With LDA, we obtain for K2TaBiO6 (space group Fm-3m) a softest optical mode frequency at q = 0 (negative if unstable) of -58.69 cm-1.